* WTi₂SiC₄ (space group Pm), neutral silicon self-interstitial, 32-atom supercell, referenced to the pure elements: SOGGA (remark: doubtful: it includes the strain energy of another functional's geometry) E_f 0.02 eV